DFT results

- V2GaC (P63/mmc): rMS-RPBEl atomic volume 12 Å³/atom